{"formula": "tetragonal LuOs2Al2B", "sg": "No. 123", "xc": "hybrid DFT (HSE06)", "density of states N(E) averaged over approximately EF ± 0.2 eV [states/eV per atom]": 0.259, "isotropic shear modulus μ (Hill approximation) [GPa]": 105.0, "aggregate Young's modulus Y (VRH) [GPa]": 262.9, "single-crystal elastic constant C11 [GPa]": 434.7, "single-crystal elastic constant C12 [GPa]": 97.42, "single-crystal elastic constant C13 [GPa]": 63.80}
{"formula": "damiaoite (PtIn2)", "case": "+1.5% uniaxial strain along [110]", "xc": "WC+SOC", "density of states N(E) averaged over approximately EF ± 0.2 eV [states/eV per atom]": 0.390, "average vF [10⁵ m/s]": 10.79}
{"formula": "hexagonal Mo2Co3Ag", "sg": "No. 187", "case": "on the lattice of Mo2Co3Ni", "xc": "r2SCAN-L", "density of states N(E) averaged over approximately EF ± 0.2 eV [states/eV per atom]": 0.890, "electron spin polarization in an energy window around EF [%]": -15.10, "highest spin moment of any atom [μ_B]": 1.130}
{"formula": "orthorhombic ScZr3", "sg": "No. 25", "xc": "DFT (LDA)", "remark": "doubtful: the average over energy may be far from the value at the Fermi level itself, and can even change the other way", "density of states N(E) averaged over approximately EF ± 0.2 eV [states/eV per atom]": 0.981, "average vF [10⁵ m/s]": 2.455}
{"formula": "tetragonal Li2ZnAsS4", "sg": "No. 121", "xc": "rev-vdW-DF2", "remark": "doubtful: the average over energy may be far from the value at the Fermi level itself, and can even change the other way", "density of states N(E) averaged over approximately EF ± 0.2 eV [states/eV per atom]": 0.382}
{"formula": "trigonal Fe7Al2", "sg": "No. 164", "case": "+2.4% biaxial strain in the (0001) plane", "xc": "r2SCAN+rVV10", "density of states N(E) averaged over approximately EF ± 0.2 eV [states/eV per atom]": 0.499, "electron spin polarization in an energy window around EF [%]": -39.77, "highest spin moment of any atom [μ_B]": 2.668}
{"formula": "tetragonal Nb2MoAl", "sg": "No. 131", "case": "on the lattice of V2MoAl", "xc": "HSEsol", "density of states N(E) averaged over approximately EF ± 0.2 eV [states/eV per atom]": 0.613}
{"formula": "Hf2Nb2CN2", "sg": "Imm2", "xc": "r2SCAN+SOC", "density of states N(E) averaged over approximately EF ± 0.2 eV [states/eV per atom]": 0.353}
{"formula": "HfZr3C", "sg": "Pm-3m", "case": "on the lattice of HfZr3O", "xc": "TM", "density of states N(E) averaged over approximately EF ± 0.2 eV [states/eV per atom]": 1.093}
{"formula": "orthorhombic Ga3AlN2Sb2", "sg": "No. 35", "case": "on the lattice of Ga3AlN2As2", "xc": "DFT (r2SCAN)", "density of states N(E) averaged over approximately EF ± 0.2 eV [states/eV per atom]": 0.293}
{"formula": "tetragonal Nb2PtAu", "sg": "No. 139", "xc": "DFT (r2SCAN)", "density of states N(E) averaged over approximately EF ± 0.2 eV [states/eV per atom]": 0.618, "average vF [10⁵ m/s]": 5.788, "ħω_p (directional average) [eV]": 6.127, "ab-plane unscreened plasma frequency [eV]": 6.290, "c-axis Drude plasma frequency [eV]": 5.785, "directionally averaged resistivity–mean free path product [10⁻¹⁶ Ω m²]": 8.966}
{"formula": "trigonal Li2ZrP2", "sg": "No. 164", "xc": "DFT (r2SCAN)", "density of states N(E) averaged over approximately EF ± 0.2 eV [states/eV per atom]": 0.051}
{"formula": "trigonal CaScCu2Si2", "sg": "No. 164", "case": "on the lattice of CaScCu2Ge2", "xc": "DFT-PBEsol", "density of states N(E) averaged over approximately EF ± 0.2 eV [states/eV per atom]": 0.381}
{"formula": "monoclinic Cu3Ni2", "sg": "No. 12", "case": "on the lattice of Mo3Ni2", "xc": "hybrid DFT (HSE06)", "density of states N(E) averaged over approximately EF ± 0.2 eV [states/eV per atom]": 0.455}
{"formula": "tetragonal Pb2CrO4", "sg": "No. 139", "xc": "PBEsol+SOC", "density of states N(E) averaged over approximately EF ± 0.2 eV [states/eV per atom]": 0.399, "highest spin moment of any atom [μ_B]": 1.916, "magnitude of the largest atomic orbital magnetic moment [μ_B]": 0.005}
{"formula": "cubic Y2CuAu", "sg": "No. 225", "case": "on the lattice of Y2CuGa", "xc": "OFR2", "density of states N(E) averaged over approximately EF ± 0.2 eV [states/eV per atom]": 0.559, "average vF [10⁵ m/s]": 4.893}
{"formula": "TiS2", "sg": "P42/mnm", "case": "at 2 GPa", "xc": "DFT (r2SCAN)", "density of states N(E) averaged over approximately EF ± 0.2 eV [states/eV per atom]": 0.085}
{"formula": "hexagonal Zr4GaGeC2", "sg": "No. 187", "case": "on the lattice of Zr4GaSnC2", "xc": "DFT-PBEsol", "density of states N(E) averaged over approximately EF ± 0.2 eV [states/eV per atom]": 0.359}
{"formula": "cubic ZnAu3", "sg": "No. 221", "xc": "MS2", "density of states N(E) averaged over approximately EF ± 0.2 eV [states/eV per atom]": 0.321, "average vF [10⁵ m/s]": 10.32}
{"formula": "Ir3Si", "sg": "I4/mcm", "xc": "DFT (LDA)", "density of states N(E) averaged over approximately EF ± 0.2 eV [states/eV per atom]": 0.561}
{"formula": "hexagonal RhAs", "sg": "No. 194", "xc": "DFT (r2SCAN)", "density of states N(E) averaged over approximately EF ± 0.2 eV [states/eV per atom]": 0.568, "average vF [10⁵ m/s]": 6.086}
{"formula": "cubic MnRh2Ga", "sg": "No. 225", "case": "+1.5% uniaxial strain along [001]", "xc": "r2SCAN+rVV10", "density of states N(E) averaged over approximately EF ± 0.2 eV [states/eV per atom]": 0.578, "average vF [10⁵ m/s]": 3.164, "electron spin polarization in an energy window around EF [%]": 63.87, "highest spin moment of any atom [μ_B]": 3.829, "E_strained − E_unstrained [meV atom⁻¹]": 1.695, "σ_uniaxial (tensile > 0) [GPa]": 2.696}
{"formula": "TiRh2Zn", "sg": "Fm-3m", "xc": "HSEsol+SOC", "density of states N(E) averaged over approximately EF ± 0.2 eV [states/eV per atom]": 0.089}
{"formula": "rhombohedral ordered Sn0.25Ge0.75", "sg": "No. 160", "case": "+1% biaxial strain in the (0001) plane", "xc": "hybrid DFT (HSE06)", "density of states N(E) averaged over approximately EF ± 0.2 eV [states/eV per atom]": 0.028}
{"formula": "tetragonal NbAu2", "sg": "No. 139", "xc": "hybrid DFT (HSE06)", "density of states N(E) averaged over approximately EF ± 0.2 eV [states/eV per atom]": 0.472, "average vF [10⁵ m/s]": 5.024}
{"formula": "TiNbMo6", "sg": "P4/mmm", "xc": "LDA (VWN)", "density of states N(E) averaged over approximately EF ± 0.2 eV [states/eV per atom]": 0.611}
{"formula": "hexagonal TiSe", "sg": "No. 187", "case": "on the lattice of TiS", "xc": "DFT-PBEsol", "density of states N(E) averaged over approximately EF ± 0.2 eV [states/eV per atom]": 0.171, "average vF [10⁵ m/s]": 2.548}
{"formula": "Mn2GaSi", "sg": "P4/mmm", "case": "on the lattice of Mn2AlSi", "xc": "DFT (r2SCAN)", "density of states N(E) averaged over approximately EF ± 0.2 eV [states/eV per atom]": 0.680, "average vF [10⁵ m/s]": 3.719, "electron spin polarization in an energy window around EF [%]": -23.99}
{"formula": "tetragonal Ir2CuAl", "sg": "No. 99", "xc": "LDA (VWN)", "density of states N(E) averaged over approximately EF ± 0.2 eV [states/eV per atom]": 0.756, "average vF [10⁵ m/s]": 3.591}
{"formula": "Y3N2", "sg": "R-3m", "xc": "HISS", "density of states N(E) averaged over approximately EF ± 0.2 eV [states/eV per atom]": 0.491}
{"formula": "TaNiSi", "sg": "P-6m2", "xc": "hybrid DFT (HSE06)", "density of states N(E) averaged over approximately EF ± 0.2 eV [states/eV per atom]": 0.281, "average vF [10⁵ m/s]": 4.435}
{"formula": "Cu5InP", "sg": "P4/mmm", "xc": "hybrid DFT (HSE06)", "density of states N(E) averaged over approximately EF ± 0.2 eV [states/eV per atom]": 0.221}